[r²SCAN+U] orthorhombic FeLiO2 (space group Pmmn, #59): largest local moment = 3.90 μ_B, Js = 0.00 T, energy gain of the FM state over the most stable alternative spin configuration = -97 meV per magnetic atom [lab value: FeLiO2 (tetragonal, I41/amd): ordered moment = 4.5 μB (for Fe, 77 K)]